DFT results

* HCOOH* → COOH* + H* on Cp-precovered Ru(0001) (1.3 Cp/nm²), 1.59 nm² cell: RPBE//rev-vdW-DF2 energy barrier for the surface reaction from the adsorbed initial state 0.56 eV, E_TS − E(separately adsorbed products) 1.12 eV
* RhCl(CO)2* → RhCl(CO)* + CO* on Rh(211) with 7.5 CO/nm² preadsorbed, 1.07 nm² cell: optB88-vdW//rev-vdW-DF2 (remark: the same calculation in rev-vdW-DF2 missed its lab check on clean surfaces' barriers; the saddle has no imaginary mode on a rigid slab; the saddle is mainly another motion than the bond's breaking) energy barrier for the surface reaction from the adsorbed initial state 0.09 eV, transition-state energy relative to that on the clean surface, both referenced to the gas phase 1.06 eV
* the reaction SiCl4* → SiCl3* + Cl* on Si-terminated IrSi(011) (axes b < a < c) precovered with 7.6 Si per nm², 1.57 nm² cell: r²SCAN+rVV10//rev-vdW-DF2 (remark: the same calculation in rev-vdW-DF2 missed its lab check on clean surfaces' barriers; the saddle is mainly another motion than the bond's breaking) energy barrier for the surface reaction from the adsorbed initial state 0.44 eV, E_TS − E(gas-phase reactant) -0.01 eV
* CH2C(CH2)NCCH2* → CH2CNCCH2* + CH2* on Co/Si-terminated CoSi2(110): rev-vdW-DF2 (remark: this method missed its lab check) energy barrier for the surface reaction from the adsorbed initial state 1.37 eV
* SiH3N(CH3)2* → SiH2N(CH3)2* + H* over Si-terminated tetragonal MoSi2(112) in the presence of 1.8 C6H6 per nm², 1.65 nm² cell: rev-vdW-DF2 (remark: this method missed its lab check on clean surfaces' barriers; an adsorbed state may be short-lived; the barrier may be too high, as the path starts above the reactants' lowest state) energy barrier for the surface reaction from the adsorbed initial state 0.68 eV
* reaction RuCp2* → Ru(Cp)* + (Cp)* on Al/Ru-terminated RuAl(110): optB88-vdW//rev-vdW-DF2 (remark: the same calculation in rev-vdW-DF2 missed its lab check; the path may rise further; only an estimate, as no saddle converged) energy barrier for the surface reaction from the adsorbed initial state 1.92 eV, E_TS − E(gas-phase reactant) 1.06 eV
* elementary step SiH4(ad) → SiH3(ad) + H(ad) on acac-modified Ir(111) (ligand density 1.9 nm⁻²), 1.61 nm² cell, acac: acetylacetonate: RPBE//rev-vdW-DF2 (remark: an adsorbed state may be short-lived; it may split as it lands; the path may rise further; only an estimate, as no saddle converged; the reactant is unbound in this method, so this means little) energy barrier for the surface reaction from the adsorbed initial state 0.29 eV
* H transfer from adsorbed CH3CH(CH3)NCH2 to the Ni/Si-terminated NiSi(010) surface (unit cell with b < a < c) to give CH3CH(CH3)NCH* and H*: optB88-vdW//rev-vdW-DF2 (remark: the same calculation in rev-vdW-DF2 missed its lab check) energy barrier for the surface reaction from the adsorbed initial state 1.06 eV, E_TS − E(gas-phase reactant) -1.47 eV